Simulation summary

With r2SCAN on HSE06 geometries, we obtain for S_N-Mn_Ga in wurtzite gallium nitride (charge +1, spin 2, about Cs symmetry, nucleus: Ga with 4 N at 1.93 to 1.96 Å, 3.28 Å from the atom with the most spin, mean of 2 alike) (remark: the isotropic part lacks core polarization; in a test radical the isotropic part was over 25% off the all-electron value) a Fermi contact term for ⁶⁹Ga of 20.4 MHz and an axial hyperfine coupling constant b of ⁶⁹Ga (with A∥ = a + 2b) of 1.18 MHz.